Calculated properties

We ran r2SCAN ΔSCF on r2SCAN+rVV10 geometries on a surface N atom (bonded to H and Si, and to O of the adsorbate; 1.2 Å below the adsorbate-free surface's top heavy atom) beside adsorbed atomic O on β-Si3N4 (0001) covered by 6.0 F and 6.0 NH per square nanometre (adsorbed at an areal density of 0.67/nm²) (remark: its lab check passed, but had no case like this; a bond of the surface opens) and found that its N 1s binding energy (referenced to the vacuum level of the adsorbate-free surface, calibrated to one measured line) is 404.97 eV, its EB(N 1s) − EB(substrate N 1s) is 2.26 eV, its initial-state contribution to the N 1s core-level shift relative to the substrate peak is 1.84 eV and its N 1s core-level shift from the substrate line (final-state part only) is 0.42 eV.
When an O atom (bonded to 2 In and 1 Ga; 3.17 Å from the defect) at an O vacancy with one H 2.6 Å away (charge -1; as H on metal; the missing O was bonded to 2 In and 1 Ga; the metals nearest to the vacant site are In at 1.4 Å, In at 1.9 Å, Ga at 2.2 Å, In at 3.4 Å and In at 3.4 Å) in amorphous In-Ga oxide (In:Ga = 2:1) is calculated with DFT (r2SCAN) (remark: such values missed their lab check; a learned potential made the glass; metals trap two of the electrons, and in HSE06 such forms are almost never as stable as charge +1), the C_Q (e²qQ/h) of ¹⁷O is 4.54 MHz and the asymmetry parameter of the nuclear quadrupole interaction is 0.48.
We ran ωB97X-D3(BJ) on the Al(CH3)(NH2)Cl + NH3 → Al(NH2)2Cl + CH4 protolysis transition state in the gas phase (along the singlet reaction coordinate) and found that its length of the breaking Al–C bond is 2.14 Å, its Mayer bond order of the scissile aluminum–carbon bond is 0.63, its length of the breaking H–N bond is 1.35 Å, its Mayer bond order of the scissile hydrogen–nitrogen bond is 0.38, its length of the developing aluminum–nitrogen bond is 1.90 Å and its Al–N Mayer bond order (forming bond) is 0.75.
We ran r2SCAN ΔSCF on r2SCAN+rVV10 geometries on a surface Si atom (bonded to 4 O, and to N of the adsorbate; 0.1 Å above the adsorbate-free surface's top heavy atom) beside the adsorbed product of the step Hf(NEtMe)4 → Hf(NEtMe)3* + NEtMe* on clean (0001) surface of α-quartz SiO2, reconstructed into siloxane bridges (adsorbed at an areal density of 0.70/nm²) (remark: its lab check passed, but had no case like this; the product may have lower forms) and found that its Si 2p3/2 binding energy (referenced to the vacuum level of the adsorbate-free surface, calibrated to one measured line) is 108.37 eV, its EB(Si 2p3/2) − EB(substrate Si 2p3/2) is -0.61 eV, its initial-state contribution to the Si 2p3/2 core-level shift relative to the substrate peak is -0.08 eV and its Si 2p3/2 core-level shift from the substrate line (final-state part only) is -0.53 eV.